DFT results

α-cristobalite SiO2(101) with 4.9 single silanols per nm², band of the antisymmetric Hf-Cl stretch of Cl bonded to Hf (mixed with the skeletal bend at Si bonded to four O; 2 modes per cell) at the reacting site after the step Si-O-H* + HfCl4 → Si-O-HfCl3* + HCl (earlier: SiCl4 binds at O-H and loses Cl as HCl, then H2O replaces the grafted group's Cl with OH, releasing HCl (three times)), 1.6 nm² cell | r2SCAN+rVV10 (remark: the product may have lower forms) | ⟨d⟩ of the stretching bonds 2.382 Å | Cartesian interatomic force constant along the bond 11.0 eV/Å²
Si(100)-(2×1) surface made up of H–Si–Si–OH dimers with all OH groups on one side of the row, band of the Si-O stretch of O bonded to Mo and Si (mixed with the symmetric Mo-O stretch of O bonded to Mo and Si; the higher in wavenumber of 2 such; one mode per cell) at the reacting site after the step O-H* + O-MoO2Cl* → (O)2MoO2* + HCl (earlier: MoO2Cl2 binds at O-H and loses Cl as HCl), computational cell 1.2 nm² in area | r2SCAN+rVV10 (remark: the product may have lower forms) | ⟨d⟩ of the stretching bonds 1.685 Å | Cartesian interatomic force constant along the bond 18.0 eV/Å² | fraction of the band's vibrational character from the assigned motion 64 %
Cu(100) with no preadsorbed species, band of the antisymmetric Si-C stretch of CH3 bonded to Si (mixed with the rock of CH3 bonded to Si; 2 modes per cell) at the reacting site after the step SiMe3(NMe2) → SiMe3* + NMe2*, computational cell 1.0 nm² in area | rev-vdW-DF2 (remark: the product may have lower forms) | ⟨d⟩ of the stretching bonds 1.907 Å
amorphous InGaZnO4 with 6.9 OH per nm², band of the symmetric C-H stretch of CH3 bonded to C (2 modes per cell) at the reacting site before the step O-AlMe(OiPr)* + H2O → O-Al(OH)(OiPr)* + CH4 (earlier: AlMe2(OiPr) monomer binds at O-H and loses Me as CH4), 1.2 nm² cell | DFT-PBEsol (remark: one small patch, and a learned potential made the glass) | ⟨d⟩ of the stretching bonds 1.104 Å
W(110) with no preadsorbed species, band of the Mo-O stretch of O bonded to Mo and W (mixed with the W-O stretch of O bonded to Mo and W; one mode per cell) at the reacting site after the step MoO2Cl2 → MoO2Cl* + Cl*, computational cell 1.1 nm² in area | rev-vdW-DF2 (remark: the product may have lower forms) | ⟨d⟩ of the stretching bonds 1.876 Å
amorphous HfO2 with 6.7 OH per nm², band of the antisymmetric Hf-O stretch of O bonded to three Hf (mixed with the skeletal bend at Hf bonded to two Cl and four O; Hf-O stretch of O bonded to two Hf; one mode per cell) at the reacting site after the step O-H* + O-HfCl3* → (O)2HfCl2* + HCl (earlier: HfCl4 binds at O-H and loses Cl as HCl), 1.2 nm² cell | DFT-PBEsol (remark: one small patch, and a learned potential made the glass; the product may have lower forms) | ⟨d⟩ of the stretching bonds 2.032 Å
Mo(110) with no preadsorbed species, band of the antisymmetric C-H stretch of CH3 bonded to Si (2 modes per cell) at the reacting site before the step F* + SiMe3* → SiMe3F (earlier: SiMe3F dissociates at its bond to F), computational cell 1.1 nm² in area | r2SCAN+rVV10 | ⟨d⟩ of the stretching bonds 1.093 Å | Cartesian interatomic force constant along the bond 30.3 eV/Å²
β-Si3N4(0001) surface terminated with 6.0 NH2 and 6.0 NH per nm², band of the antisymmetric Si-N stretch of NH bonded to two Si (mixed with the bend of NH bonded to two Si; 9 modes per cell), computational cell 1.5 nm² in area | DFT-PBEsol | ⟨d⟩ of the stretching bonds 1.718 Å
NH2/H-terminated AlN(10-10) (one NH2 on each surface Al, one H on each surface N), band of the Al-N stretch of NH2 bonded to Al (2 modes per cell) at the reacting site before the step N-H* + SiMe3(NMe2) → N-SiMe3* + HNMe2, computational cell 0.9 nm² in area | DFT-PBEsol | ⟨d⟩ of the stretching bonds 1.843 Å
hydroxylated hexagonal La2O3(0001), with 10.0 OH per nm², band of the La-O stretch of O bonded to Hf and three La (the higher in wavenumber of 2 such; one mode per cell) at the reacting site after the step O-H* + O-HfCl3* → (O)2HfCl2* + HCl (earlier: HfCl4 binds at O-H and loses Cl as HCl), 1.2 nm² cell | DFT-PBEsol (remark: one of several forms of this termination; the product may have lower forms) | ⟨d⟩ of the stretching bonds 2.541 Å
Ge(100)-(2×1) surface made up of H–Ge–Ge–SH dimers with all SH groups on one side of the row, band of the symmetric C-H stretch of CH3 bonded to Si (3 modes per cell) at the reacting site after the step S-H* + SiMe3(NMe2) → S-SiMe3* + HNMe2, computational cell 1.3 nm² in area | DFT-PBEsol (remark: the product may have lower forms) | ⟨d⟩ of the stretching bonds 1.104 Å
hydroxylated α-Al2O3(0001) with a bridging OH density of 15.3 nm⁻², band of the symmetric Si-C stretch of CH3 bonded to Si (one mode per cell) at the reacting site before the step O-H* + O-SiMe2(NMe2)* → (O)2SiMe2* + HNMe2 (earlier: SiMe2(NMe2)2 binds at O-H and loses NMe2 as HNMe2), computational cell 1.4 nm² in area | rev-vdW-DF2 | ⟨d⟩ of the stretching bonds 1.884 Å
TiN(111) terminated with a complete NH layer continuing the N sublattice, band of the N-H stretch of NH bonded to three Ti (7 modes per cell) at the reacting site before the step N-H* + MoO2Cl2 → N-MoO2Cl* + HCl, computational cell 0.9 nm² in area | rev-vdW-DF2 (remark: an idealized termination) | ⟨d⟩ of the stretching bonds 1.025 Å
Rh(111) with no preadsorbed species, band of the antisymmetric C-H stretch of CH3 bonded to C (the 3rd highest in wavenumber of 3 such; one mode per cell) at the reacting site after the step ZnEt2 → ZnEt* + Et*, computational cell 1.0 nm² in area | rev-vdW-DF2 (remark: the product may have lower forms) | ⟨d⟩ of the stretching bonds 1.108 Å
Ru(0001) with no preadsorbed species, band of the C-C stretch of CH3 bonded to C (mixed with the rock of CH3 bonded to C; the higher in wavenumber of 2 such; one mode per cell) at the reacting site after the step AlMe2(OiPr) → AlMe(OiPr)* + Me*, computational cell 1.0 nm² in area | rev-vdW-DF2 (remark: the product may have lower forms) | ⟨d⟩ of the stretching bonds 1.521 Å